| Crystal | Symmetry | Method | Calculated minimum direct band gap [eV] |
|---|---|---|---|
| Ga₃Al₂P₂Sb₃ | R3m | rMS-RPBEl | 0.455 |